Simulation summary

Ni2SbTe (P-6m2), temperature: 300 by r2SCAN => τ_4ph⁻¹/τ_tot⁻¹ for heat-carrying modes (r2SCAN-BTE, T = 300 K) 11.3 %, mean free path above which phonons carry half of the heat at 300 K (Boltzmann transport, r²SCAN) 9.5 nm